Computed values

Compound, Space group, Case, Theory, Remark, Result
cubic Ga₅Sc₃O₁₂, "Ia3̄d, #230", Li interstitial, "r2SCAN, against HSE06's band edges", -, "position of the defect's donor level below E_CBM 0.70 eV; deepest defect transition level, from the nearer of the VBM and CBM 0.70 eV"
monoclinic Bi₃SbTe₆, "P2₁/m, #11", Ag interstitial, a hydrogen-like model (on r2SCAN+rVV10's band mass), a hydrogen-like estimate, "position of the defect's donor level below E_CBM 0.00 eV; deepest defect transition level, from the nearer of the VBM and CBM 0.00 eV"
MgIn2SnAs4, I-42m, interstitial C, "r2SCAN+rVV10, against HSE06's band edges", -, "position of the defect's donor level below E_CBM 0.32 eV; acceptor CTL w.r.t. VBM 0.84 eV; deepest defect transition level, from the nearer of the VBM and CBM 0.32 eV"
beta-indium sulfide, -, Sr substituting for In, "r2SCAN, against HSE06's band edges", -, "position of the defect's donor level below E_CBM 1.21 eV; acceptor CTL w.r.t. VBM 0.67 eV; deepest defect transition level, from the nearer of the VBM and CBM 0.67 eV"
orthorhombic bismuth selenide, -, Pb substituting for Bi, "r2SCAN+rVV10, against HSE06's band edges", -, "position of the defect's donor level below E_CBM 1.12 eV; acceptor CTL w.r.t. VBM 0.41 eV; deepest defect transition level, from the nearer of the VBM and CBM 0.41 eV"
monoclinic gallium telluride, "C2/m, #12", Ni interstitial, "r2SCAN+rVV10, against HSE06's band edges", -, "position of the defect's donor level below E_CBM 1.65 eV; acceptor CTL w.r.t. VBM 1.47 eV; deepest defect transition level, from the nearer of the VBM and CBM 0.21 eV"
Ge3N4, P31c, Fe on Ge's site, "r2SCAN, against HSE06's band edges", -, "position of the defect's donor level below E_CBM 3.05 eV; acceptor CTL w.r.t. VBM 1.50 eV; deepest defect transition level, from the nearer of the VBM and CBM 1.50 eV; defect emission peak energy 1.73 eV; classical energy barrier to non-radiative capture at the defect 1.34 eV"
orthorhombic Zr₃Ca₅F₂₂, "P2₁2₁2, #18", Ga interstitial, "r2SCAN, against HSE06's band edges", -, "position of the defect's donor level below E_CBM 1.50 eV; acceptor CTL w.r.t. VBM 6.70 eV; deepest defect transition level, from the nearer of the VBM and CBM 2.71 eV"